silicon dangling bond back-bonded to three nitrogen atoms near the interface of Si₃N₄ on polar GaN faces, depth 5.1 Å in a-Si₃N₄ from interface 2 with the N face (0001̄) of GaN by hybrid DFT (HSE06) (remark: one site in one model; this method missed its lab check) → vertical CTL from q = +1 to q = 0 with respect to the GaN VBM 3.19 eV, reorganisation energy released in charge state 0 after vertical charge transition from +1 1.59 eV, vertical CTL from q = 0 to q = +1 with respect to the GaN VBM 0.49 eV, reorganisation energy released in charge state +1 after vertical charge transition from 0 1.10 eV, ΔQ (+1/0) 2.4 amu^½ Å
V_N near the Al₂O₃/GaN(0001) interface, GaN side of interface 1, the Ga-face (0001) of GaN facing Al₂O₃, 4.1 Å in, 4 Ga neighbours by hybrid DFT (HSE06) (remark: one site in one model; this method missed its lab check) → vertical CTL from q = 0 to q = -1 with respect to the GaN VBM 3.79 eV, reorganisation energy released in charge state -1 after vertical charge transition from 0 0.77 eV, vertical CTL from q = -1 to q = 0 with respect to the GaN VBM 2.22 eV, reorganisation energy released in charge state 0 after vertical charge transition from -1 0.80 eV, ΔQ (0/-1) 3.6 amu^½ Å
near-interface V_O, SiO₂ on the polar faces of GaN, 1.4 Å into amorphous SiO₂ from interface 2 (N face, (0001̄), of GaN), site bonded to 2 Si by hybrid DFT (HSE06) (remark: one site in one model; one charge is only metastable; includes a wider rearrangement of the stack; not converged with the cell's size; this method missed its lab check; includes rebonding) → vertical CTL from q = +1 to q = +2 with respect to the GaN VBM 0.74 eV, reorganisation energy released in charge state +2 after vertical charge transition from +1 2.98 eV, ΔQ (+2/+1) 14.9 amu^½ Å
missing nitrogen atom near the interface of Al₀.₂₅Ga₀.₇₅N coherently grown on GaN(0001), Al₀.₂₅Ga₀.₇₅N side of interface 1, which is the Ga-polar (0001) face of GaN, 6.0 Å in, 1 Al + 3 Ga nearest neighbours by hybrid DFT (HSE06) (remark: one site in one model; a metastable level; this method missed its lab check; includes rebonding) → vertical CTL from q = +3 to q = +2 with respect to the GaN VBM 1.72 eV, reorganisation energy released in charge state +2 after vertical charge transition from +3 0.99 eV, vertical CTL from q = +2 to q = +3 with respect to the GaN VBM -0.23 eV, reorganisation energy released in charge state +3 after vertical charge transition from +2 0.97 eV, ΔQ (+3/+2) 4.0 amu^½ Å